Crystal; Case; Method; Remark; Binding energy against the free atom (positive if bound) [eV]
a single Ti adatom on hydroxylated monoclinic HfO2(-111), with 2.3 terminal OH and 2.3 bridging OH per nm²; including any reaction with the surface; rev-vdW-DF2; "the same calculation in r2SCAN+rVV10 missed its lab check; may include a change of the surface itself; it reacts with the surface, and a lower structure may well be missing"; 2.58
single Sb adatom on Ru(0001), with a quarter layer of O in hcp hollows (2×2); adsorbed without reacting with the surface; RPBE; the same calculation in r2SCAN+rVV10 missed its lab check; 3.32
a single Re adatom on bare WC(0001), ending in W; unreacted with the surface; RPBE; the same calculation in r2SCAN+rVV10 missed its lab check; 5.61
single Mn adatom, α-cristobalite SiO2(101), 4.9 F/nm²; adsorbed without reacting with the surface; r2SCAN+rVV10; this method missed its lab check; 0.15
In/RuAl(110) (single adatom, bare surface); adsorbed without reacting with the surface; r2SCAN+rVV10; "this method missed its lab check; the program warned about an electronic state; the slab's magnetism may be an artefact"; 3.52